First-principles data

When a free-standing (010) film of 6 cation layers cut from polar orthorhombic (Pca21) ZrO2 (polar axis c, 2×1 cell, bare, doped with 1 Sr for Zr and 1 O vacancy per 54 Å² cell, dopants in the middle layers) is calculated with r²SCAN on r²SCAN+rVV10 geometries (remark: not checked against measurements; includes a rearrangement of a face), the E<sub>sol</sub> (from rock-salt SrO, releasing m-ZrO<sub>2</sub>) is -0.228 eV per Sr and the doping-induced change in vacuum-level offset (absolute value) is 1.19 eV.